SnPbW2S8 (P1) by vdW-DF-C09 → volume 20.7 Å³/atom
Sc3Ru2Al (P4/mmm) by HISS → density of states within about 0.2 eV of the Fermi level 0.361 states/eV per atom
YSc5AlN7 (R3m), -2% uniaxial strain along [1-100] by BEEF-vdW (remark: doubtful: the gap is so narrow that the bands may be crossed or inverted) → calculated band gap 0.12 eV
K2CdGeS4 (C2), on the lattice of K2CdSnS4 by r2SCAN → lowest optical phonon at the zone centre (negative if imaginary) 56.81 cm⁻¹, mean electronic relative permittivity 4.101, long-wavelength refractive index (mean over directions) 2.025
Mo3Nb3Pt2 (R32) by PBEsol → bulk modulus 251 GPa
Ba2InO3F (P4/nmm), +1% biaxial strain in the (001) plane by PBEsol → calculated smallest direct gap 2.831 eV
Cs2AgRhH6 (P-3m1) by r2SCAN → hole mass (harmonic mean over directions) 1.768 m_e
InGa4Sb5 (R3m), at 6 GPa by r2SCAN → change in volume -9.065 %
TiRuCoGa (F-43m), at 4 GPa by HSE06 (remark: without LO-TO splitting) → highest zone-center phonon frequency 283 cm-1
Cs2TeF4Br2 (I4/mmm) by HSE06 → calculated band gap 3.40 eV
Ca4Cu3AuGa2 (Cm) by r2SCAN → density of states within about 0.2 eV of the Fermi level 0.455 states/eV per atom
In3GaAsP3 (Pm) by HSE06 → calculated band gap 1.19 eV
TaPd2Pt (P4/mmm) by r2SCAN → formation energy -0.42 eV/atom
NbRu5 (P-62m) by PET-OMAD-S (machine-learned potential) → lowest optical phonon at the zone centre (negative if imaginary) 162.0 cm⁻¹
LaYCu2O4 (P-3m1) by HSE06 → formation energy -2.50 eV/atom
Ga3AlP3As (Amm2) by r2SCAN → volume 20.9 Å³/atom